First-principles data

AcInS2 (P21/m) by DFT-PBEsol => calculated smallest direct gap 1.448 eV
rhombohedral SnSi3 (R3m, no. 160) by DFT (LDA) (remark: doubtful: the gap is so narrow that the bands may be crossed or inverted) => calculated smallest direct gap 0.292 eV